amorphous multicomponent oxide with In, Ga and Zn cations in a mole ratio of 3:2:1, O atom (bonded to 3 In and 1 Ga; 3.60 Å from the defect) at interstitial H (charge -1; as H on metal; nearest metals Ga at 1.6 Å, Ga at 2.9 Å, In at 3.0 Å, Zn at 3.5 Å and Ga at 3.5 Å) by LAK on r2SCAN geometries (remark: such values missed their lab check; a learned potential made the glass; usually not the lowest form at this charge) -> oxygen-17 quadrupolar coupling C_Q -1.28 MHz
a single Hf adatom on Rh(100) by transition-state theory on r2SCAN+rVV10 (remark: this method missed its lab check on barriers; the program warned about an electronic state; the prefactor is assumed, and may be tenfold off) -> adatom-surface atom exchange rate per path at 25 °C 7.8e-13 s⁻¹, adatom-surface atom exchange rate per path at 100 °C 6.1e-08 s⁻¹, adatom-surface atom exchange rate per path at 250 °C 0.023 s⁻¹, adatom-surface atom exchange rate per path at 400 °C 28 s⁻¹
monoclinic HfO2 (P21/c), pair made of the H interstitial and Nb on the Hf site, μ_tot(q = -1) = 1 μB, μ_tot(q = -2) = 2 μB, q = -1 in a metastable atomic configuration by DD-r2SCAN (remark: the pair isn't bound at some charges; such values missed their lab check) -> vertical PL energy, conduction band electron captured by the defect at q = -1 0.48 eV, E_abs for electron photoemission to the conduction band from q = -2 (vertical) 2.51 eV
tetragonal Ta (P42/mnm), Pd hopping between interstitial positions by RPBE on r2SCAN geometries (remark: the same calculation in r2SCAN missed its lab check) -> energy of the highest transition state relative to the substitutional impurity 4.32 eV
the aqueous equilibrium [Ce(H2O)8]³⁺ + C6H5O3⁻ ⇌ [Ce(C6H5O3)(H2O)6]²⁺ + 2 H2O, ligand, in any protonation state: maltolate by LC-ωPBE-D3(BJ)/SMD//B3LYP-D4 with no outer waters (remark: the same calculation in ωB97M-V/SMD missed its lab check; the method's mean absolute error on like measurements is 10.4 log units) -> log stability constant (log₁₀ K) at 25 °C 15.5
am-Ga2O3, O atom (bonded to 3 Ga at 1.86 to 2.09 Å), quenched sample no. 5, free of defects by r²SCAN (remark: such values missed their lab check; a learned potential made the glass; the sign means little, as η is near 1) -> oxygen-17 quadrupolar coupling C_Q -4.39 MHz, asymmetry parameter of the nuclear quadrupole interaction 0.92
m-ZrO2, pair made of the H interstitial and Ta on the Zr site, charge -1, spin 1/2, about C1 symmetry, nucleus: O with 3 Zr at 2.14 to 2.23 Å and 1 Ta at 2.23 Å, 2.23 Å from the atom with the most spin by r2SCAN on HSE06 geometries -> electric quadrupole interaction constant eQV_zz/h of O-17 -1.35 MHz, spin density integrated over the atom's Voronoi cell 0.031 electrons
ordered Hf0.5Zr0.5O2 (Pc), pair made of C on the O site and Al on the Zr site, polar orthorhombic phase, Hf and Zr in alternate (001) planes, charge 0, spin 1/2, on the O site with 1 Hf and 2 Zr at a mean 2.11 Å, about C1 symmetry, nucleus: Al with 3 O at 1.77 to 1.85 Å and 1 C at 1.94 Å, part of the defect, 1.94 Å from the atom with the most spin by HSE (remark: the isotropic part lacks core polarization) -> ²⁷Al Fermi contact coupling A_iso -50.4 MHz, axial part b of the aluminum-27 hyperfine interaction (A∥ = A_iso + 2b) 1.94 MHz
I-elimination step SiI2N(C(CH3)(NCH3))(CH3)(ad) → SiIN(C(CH3)(NCH3))(CH3)(ad) + I(ad) on the Co/Si termination of CoSi2(110) by rev-vdW-DF2 -> length of the breaking Si-I bond in the transition state 3.40 Å, ν_imag of the transition state (magnitude, slab frozen) 28 1/cm, Bader charge on the adsorbate in the transition state (net) -0.41 e, ZPVE correction to the forward barrier height -0.01 eV
h-BN (P63/mmc), B on N's site next to Mg on B's site, at the measured lattice, charge 0, spin 1/2, about C1 symmetry, nucleus: B with 2 B at 1.60 to 1.61 Å, part of the defect and with the most spin by DD-PBE0 on HSE06 geometries -> ¹¹B Fermi contact term A_iso 151 MHz, ¹¹B anisotropic hyperfine constant b (A∥ = a + 2b) 32.2 MHz, ¹¹B quadrupolar coupling constant C_Q -5.84 MHz, spin density integrated over the atom's Voronoi cell 0.546 electrons
aqueous conversion of [Bi(C4H5O6)(H2O)7]²⁺ (square antiprismatic, singlet, ligand bound by 1 carboxyl O, protonated at alcohol O ×2 and carboxyl O) to [Bi(C4H5O6)(H2O)5]²⁺ (pentagonal bipyramidal, singlet, ligand bound by 1 alcohol OH and 1 carboxyl O, protonated at alcohol O, carboxyl O and coordinated alcohol O), balanced by liquid water; ligand, in any protonation state: L-tartrate by r2SCAN-D4/SMD//B3LYP-D4 with no outer waters (remark: not checked against measurements) -> change in standard Gibbs free energy at 25 °C 16.6 kJ mol⁻¹
SiO2(101) surface (α-cristobalite) bearing 4.9 OH/nm² as single silanols, reaction O-Mn(C5H5)* + NH3 → O-Mn(NH2)* + CpH (co-reactant's ligand exchange; following O-H* + MnCp2 → O-Mn(C5H5)* + CpH; the grafted Mn is bonded to one O and one OH of the surface), surface supercell of 1.63 nm² by transition-state theory on ωB97M-V//r2SCAN+rVV10 (remark: r2SCAN+rVV10 missed its lab check on barriers; the products lie above the transition state; the reference surface isn't in its lowest form) -> log10(k/s⁻¹) from the adsorbed state at 400 °C 1.3
reaction Ru(EtCp)(dmpd)* → Ru(dmpd)* + (EtCp)* on Ru(0001) precovered with 1.3 dmpd per nm², 1.59 nm² cell, dmpd: 2,4-dimethylpentadienyl by r2SCAN+rVV10//rev-vdW-DF2 (remark: the same calculation in rev-vdW-DF2 missed its lab check on clean surfaces' barriers; the path may rise further; a lower path may have been missed; only an estimate, as no saddle converged) -> activation energy (E_a) relative to the adsorbed reactant state 2.22 eV, TS energy vs. gas-phase reactant 0.74 eV
cubic Y2O3 (Ia-3), pair made of the H interstitial and N on the O site, charge +1, spin 1/2, about C1 symmetry, nucleus: Y with 5 O at 2.19 to 2.34 Å, 1 N at 2.40 Å and 1 H at 2.66 Å, 2.4 Å from the atom with the most spin by HSE (remark: this charge is never the stable one; the isotropic part lacks core polarization) -> ⁸⁹Y principal hyperfine coupling constant (smallest in magnitude) 3.43 MHz, ⁸⁹Y hyperfine A-tensor eigenvalue of second-largest magnitude 5.80 MHz, yttrium-89 principal hyperfine coupling of greatest magnitude 6.34 MHz
OH-terminated MgO(111) with a bridging OH density of 13.1 nm⁻², F atom (bonded to W; one of 6 alike) of intact adsorbed WF6, adsorbed at an areal density of 1.09/nm² by r2SCAN+rVV10 (remark: at best metastable, as a reacted form is lower; a bond of the surface opens) -> bond length d(F-W) 1.87 Å, height relative to the topmost heavy atom of the surface before adsorption 4.0 Å
Cl on O's site in amorphous In-Ga-Zn oxide (In:Ga:Zn = 4:1:1), at an O site originally bonded to In at 2.12 Å, In at 2.15 Å, In at 2.17 Å, In at 2.20 Å by r²SCAN (remark: a learned potential made the glass; not checked against measurements; one site in one model; includes a lasting rearrangement of the glass) -> O-vacancy filling reaction energy vs. ½Cl2 (q_empty = 0, q_filled = +1, E_F at CBM, favorable below zero) -2.40 eV, O-vacancy filling reaction energy vs. ½Cl2 (q_empty = +2, q_filled = +1, E_F at CBM, favorable below zero) -0.91 eV
oxidation reaction between H2SO5(aq) and the silicon-carbon bond of Si(OSiH3)(OH)2-CH3 (cluster representation of a low-permittivity organosilicate), 3 extra waters included explicitly, relative to the preassociated etchant at 1 M, multistep oxidation path by PBE0-D3(BJ)/SMD//B3LYP-D4 (remark: this method missed its lab check; the change with temperature is unreliable) -> per-bond log10 TST rate (rate in s⁻¹) for 1 M preassociated etchant at T = 80 °C -8.3, per-bond log10 TST rate (rate in s⁻¹) for 1 M preassociated etchant at T = 130 °C -6.8
CH3CNCH3* → CH3CNCH2* + H* on the Ni/Si-terminated NiSi(010) surface (lattice parameters b < a < c) by RPBE//rev-vdW-DF2 -> activation energy (E_a) relative to the adsorbed reactant state 1.08 eV
amorphous oxide of In and Zn in the atomic ratio 5:1, O atom (bonded to 3 In and 1 Zn; 3.84 Å from the defect) at interstitial H (charge -1; as a hydroxyl; nearest metals Zn at 2.2 Å, In at 2.3 Å, In at 2.6 Å, In at 2.8 Å and In at 3.4 Å) by r²SCAN (remark: not checked against measurements; a learned potential made the glass; it may ionize in a larger cell; metals trap two of the electrons, and in HSE06 such forms are almost never as stable as charge +1; without the cell's charged background, about 0.2 eV higher per unit of positive charge; with the core hole its sign may differ) -> initial-state O 1s core-level binding energy shift relative to the O average in the defect-free film -0.38 eV, initial-state oxygen 1s core-electron binding energy minus that of the same atom without the defect -0.70 eV
gaseous BF2(OH2), name: aquadifluoroboron by binary-encounter-Bethe (BEB) theory on G0W0 levels//ωB97X-D3(BJ) (remark: not checked against measurements) -> total cross section for ionization by electron impact at 70 eV 6.37 Å², total cross section for ionization by electron impact at 100 eV 6.65 Å², total cross section for ionization by electron impact at 200 eV 5.88 Å², total cross section for ionization by electron impact at 500 eV 3.79 Å², total cross section for ionization by electron impact at 1000 eV 2.39 Å²
S-adsorbed ZrN(100) (θ = 4.8 S/nm², initially adsorbate-free surface), reaction 1/2 S2(g) → S(surface), cell area 0.84 nm² by r2SCAN+rVV10 (remark: not checked against measurements; a rebuilt layer, which a real surface needn't reach) -> mean energy of reaction for building up this coverage from zero -2.49 eV, mean energy of reaction for raising the coverage from 2.4 per nm² to this value -2.44 eV
4H-SiC (P63mc), interstitial C next to interstitial F, 4H polytype, charge -3, atom: Si with 5 C at 1.82 to 1.98 Å, 2.0 Å from the defect by r2SCAN ΔSCF (remark: such values missed their lab check; the frozen core may make Si's shifts 10 to 20% too large) -> Si 2p core-level shift relative to the same site in the perfect crystal -1.44 eV, Si 2p core-level shift with respect to the site-averaged pristine bulk value -1.42 eV, initial-state component of the silicon 2p XPS chemical shift, referenced to the same crystallographic site in the defect-free host -1.33 eV, final-state term of the Si 2p CLS (referenced to the equivalent site in the defect-free bulk) -0.11 eV
GaP, pair made of O on the P site and Mg on the Ga site, charge state 0, C_3v symmetry by r²SCAN (remark: the cell may be too small) -> d(Mg–O) at the defect (64-atom host supercell, 1 k-point) 2.090 Å, total spin moment m_spin 0 Bohr magnetons
homogeneous gas reaction SiH2Cl2 + F → SiHCl2 + HF (abstraction by F) by CCSD(T)//ωB97X-D3(BJ) -> ΔH of reaction at 298 K -179.9 kJ mol⁻¹